Calculated properties

Calculations on ZnFeSe2 (space group P-4m2) with LDA+SOC (remark: not the ground state) yield a magnetization M of 0.97 μB/atom. Calculations on WRbCsF6 (space group P3m1) with OFR2 yield a formation energy from the elements of -2.55 eV/atom. With HSE06, we obtain for HfSc2N (space group Immm) (ε_biax = -2.4% in the (001) plane) an electronic density of states near the Fermi level (within about 0.2 eV) of 0.510 states/eV per atom, an average Fermi velocity of 3.643 10⁵ m/s, a ΔE vs. the undeformed cell of 21.42 meV atom⁻¹ and a mean in-plane normal stress in the tension-positive convention of -8.088 GPa. Calculations on BaHfSiO5 (space group C2/c) with vdW-DF yield an average volume per atom of 14.8 Å³/atom. Calculations on CaB2GeO6 (space group R-3) with optB88-vdW yield a softest optical mode frequency at q = 0 (negative if unstable) of 187.7 1/cm. Calculations on Zn3SSe2 (space group P3m1) with HSE06 yield a formation energy from the elements of -0.88 eV/atom. With SevenNet-l3i5 (machine-learned potential), we obtain for Heusler TiCo2Al (space group Fm-3m) (-1% uniaxial strain along [110]) an average volume per atom of 12.4 Å³/atom. Calculations on YLiTeSe (space group R3m) with r2SCAN+D3(BJ) yield a softest optical mode frequency at q = 0 (negative if unstable) of 105.1 1/cm, an average high-frequency dielectric constant of 6.996, an isotropically averaged refractive index n(λ → ∞) of 2.645 and a birefringence (n_e − n_o) of -0.257. With WC, we obtain for AlSr (space group Cmcm) an electronic density of states near the Fermi level (within about 0.2 eV) of 0.889 states/eV per atom and an average Fermi velocity of 3.271 10⁵ m/s. Calculations on CrK2H5 (space group P4/mmm) with HISS (remark: not the ground state; doubtful) yield an electron band mass of 0.81 m0. Calculations on AgLaSb (space group P6_3/mmc) with r2SCAN yield a density ρ of 7.588 g/cc, a mean nearest-neighbor separation of 2.965 Å, an a-axis length of 4.728 Å, a unit-cell parameter c of 8.330 Å and an average nearest-neighbor distance at the 3-coordinate Ag site of 2.730 Å. With r2SCAN, we obtain for cubic titanium carbide (+1% axial strain in the [110] direction) a softest optical mode frequency at q = 0 (negative if unstable) of 495.9 1/cm. With r2SCAN, we obtain for FrAgCu2Se2 (space group C2/m) an average volume per atom of 32.2 Å³/atom. With PET-MAD-S 1.6 (machine-learned potential), we obtain for Ni2LaPO (space group Cmcm) a bulk modulus B_0 of 135 GPa. Calculations on NbTiSe4 (space group P2/m) with GFN1-xTB (tight binding) (remark: doubtful: it relaxed to a cell whose proportions differ from the given one's by over 8%) yield an average volume per atom of 17.6 Å³/atom. Calculations on Sb3Se2 (space group I4/mmm) with r2SCAN+rVV10 yield a formation energy from the elements of 0.18 eV/atom. Calculations on Fe2MgO3 (space group Immm) with TM yield an electronic density of states near the Fermi level (within about 0.4 eV) of 0.427 states/eV per atom, a DOS spin polarization near E_F of -93.80 % and a max. atomic spin moment m_s of 3.599 μB. With revTPSS, we obtain for Lu2S2Te (space group Immm) an orientationally averaged effective hole mass (harmonic average) of 0.310 m0. Calculations on Hg2SeTe (space group R3m) (ε_biax = +1.5% in the (11-20) plane) with r2SCAN yield a softest optical mode frequency at q = 0 (negative if unstable) of 17.61 1/cm. Calculations on GaLiC (space group F-43m) with mTASK yield an electron band mass of 0.27 m0. Calculations on Bi2Mg2RbCs (space group P4mm) with optB88-vdW yield a theoretical band gap of 0.38 eV. With SCAN+rVV10, we obtain for Pb3CdS4 (space group R3m) (at a pressure of 0.5 GPa) an average volume per atom of 30.8 Å³/atom. With HSE06, we obtain for In5N2PSbAs (space group Cm) a theoretical band gap of 0.00 eV. Calculations on CsBrF2 (space group Pnnm) (ε_biax = +1% in the (010) plane) with SevenNet-0 (machine-learned potential) (remark: doubtful: it relaxed to a cell whose proportions differ from the given one's by over 8%) yield a ΔE vs. the undeformed cell of 0.347 meV atom⁻¹ and a mean in-plane normal stress in the tension-positive convention of 0.185 GPa. With PBEsol+U, we obtain for SrGeNb2O8 (space group C2/m) an orientationally averaged effective hole mass (harmonic average) of 1.566 m0. With PBEsol, we obtain for GaIn2YO6 (space group P-6m2) a C33 of 226.4 GPa, a C44 of 56.13 GPa, a VRH Poisson's ratio of 0.362, a longitudinal acoustic velocity (polycrystalline average) of 5.976 km s⁻¹, a polycrystalline transverse sound velocity of 2.780 km s⁻¹ and an elastic Debye temperature θ_D of 395.7 K. With PET-OMat-S (machine-learned potential), we obtain for W2IrPt (space group Pmm2) a softest optical mode frequency at q = 0 (negative if unstable) of 97.34 1/cm. Calculations on AlCdAuTe3 (space group Cm) with WC yield an average volume per atom of 31.4 Å³/atom. With evGW0@r2SCAN, we obtain for Cd6Te5Se (space group Cm) a theoretical band gap of 1.44 eV. With HSE06, we obtain for MnFeAgAl3 (space group I4/mmm) an electronic density of states near the Fermi level (within about 0.4 eV) of 0.246 states/eV per atom, a DOS spin polarization near E_F of -29.17 % and a max. atomic spin moment m_s of 3.711 μB. Calculations on Li2NaSb (space group R3m) with LDA (remark: doubtful) yield an orientationally averaged effective hole mass (harmonic average) of 0.267 m0. Calculations on As2SSe2 (space group R-3m) (-2.25% (0001) biaxial strain, out-of-plane dimension fixed) with LDA yield a ΔE vs. the undeformed cell of 12.42 meV atom⁻¹ and a mean in-plane normal stress in the tension-positive convention of -4.429 GPa.